| formula | symmetry | method | atomic volume [Å^3/atom] |
|---|---|---|---|
| PbSnF6 | R-3 | r²SCAN | 13 |